Formula; Space group; Case; Functional; Remark; Result
C; Fd-3m; Ag on C's site, charge -1, spin 1, about C3v symmetry, nucleus: C with 4 C at 1.51 to 1.55 Å, 3.98 Å from the atom with the most spin, mean of 3 alike; PBEsol on HSE06 geometries; -; "A_iso(¹³C) 11.9 MHz; b(¹³C) (where A∥ = a + 2b) 1.41 MHz; net spin within the atom's Voronoi cell 0.022 electrons"
clean bixbyite In2O3(111) surface; -; "surface O atom (bonded to H and 3 In; 0.1 Å above the adsorbate-free surface's top heavy atom) beside reacted HF (split into F (on In) and H (on O)), adsorption density 0.56 nm⁻²"; r2SCAN ΔSCF on r2SCAN+rVV10 geometries; "its lab check passed, but had no case like this; other products may be lower"; "O 1s core-level binding energy (CLBE, from the surface's pre-adsorption vacuum level, aligned to one measured peak) 537.12 eV; ΔE_B(O 1s) relative to the substrate line 2.18 eV; initial-state contribution to the O 1s core-level shift relative to the substrate peak 1.00 eV; final-state contribution to the O 1s core-level shift relative to the substrate peak 1.18 eV"